First-principles data

With LDA, we obtain for mackinawite (iron(II) sulfide) (P4/nmm) a minimum optical phonon frequency ω$_{min}$ at the Γ point (imaginary modes negative) of 266.0 cm⁻¹.